DFT results

TASK predicts that CaIrSn (No. 129) (-1.5% equibiaxial strain in (001)) has a density of states within about 0.2 eV of the Fermi level of 0.442 states/eV per atom.